1. α-Zn2BaAs2 (space group Pnma): r2SCAN+rVV10 wavenumber of the lowest optical phonon at the Γ point 51 1/cm, highest Γ-point phonon frequency without LO–TO splitting 231 1/cm
2. Ba7Ca2Mn3V2O20 (space group R-3m): r2SCAN+U wavenumber of the lowest optical phonon at the Γ point -23 1/cm, highest Γ-point phonon frequency without LO–TO splitting 920 1/cm
3. Cs3Mg2Cl7 (space group I4/mmm): r2SCAN+rVV10 wavenumber of the lowest optical phonon at the Γ point 36 1/cm, highest zone-centre phonon wavenumber with the longitudinal-optical (LO) correction 313 1/cm
4. murdochite-type Ni6MnO8 (space group Fm-3m): r2SCAN+U wavenumber of the lowest optical phonon at the Γ point 155 1/cm
5. marokite (Mn2CaO4): r2SCAN wavenumber of the lowest optical phonon at the Γ point 92 1/cm
6. ZrCuCsSe3 (space group Cmcm): r2SCAN+rVV10 wavenumber of the lowest optical phonon at the Γ point 31 1/cm, highest zone-centre phonon wavenumber with the longitudinal-optical (LO) correction 247 1/cm
7. alpha-Bi2Te3: r2SCAN+D4 wavenumber of the lowest optical phonon at the Γ point 38 1/cm, highest zone-centre phonon wavenumber with the longitudinal-optical (LO) correction 146 1/cm, static dielectric constant perpendicular to the layers 20.53
8. NbGdO4 (space group I41/a): r2SCAN wavenumber of the lowest optical phonon at the Γ point 100 1/cm